Within r2SCAN+U, tetragonal Co2Si5O12 in #82 is found to have a net magnetization of 0.00 μB/atom.
tetragonal SiAs2O4 in #84 was studied in r²SCAN, where its net magnetization equals 0.00 μB/atom.